First-principles data

| Compound | System | Functional | Remark | ¹¹⁵In NQCC (C_Q) [MHz] |
|---|---|---|---|---|
| InGaZnO4 (amorphous, quench rate = 3 K/ps) | In atom (bonded to 6 O; to 5 O without the defect; 2.80 Å from the defect) at interstitial H (charge -1; as a hydroxyl; nearest metals Ga at 2.4 Å, Ga at 2.5 Å, Zn at 2.5 Å, Ga at 2.8 Å and In at 2.8 Å) | LAK on r²SCAN geometries | such values missed their lab check, which had only other elements; a learned potential made the glass; the structure isn't a minimum in HSE06; metals trap two of the electrons, and in HSE06 such forms are almost never as stable as charge +1; includes a lasting rearrangement of the glass | 98 |